According to ωB97M-V/SMD//B3LYP-D4, intermediate IM2 in the Ti-O bond-breaking reaction of HF2⁻(aq) with the TiO2 model cluster Ti(OH)2F-OTi(OH)3 (3 further explicit waters, etchant at 1 mol/L, a path on which the metal first binds the new group; at this point: with the bond whole and a new group other than water on the metal) has a WBI(Ti–O_leaving) of 0.76, an IAO atomic charge at the Ti centre of 1.56 e and a net atomic charge of the leaving O from IAO population analysis of -0.76 e.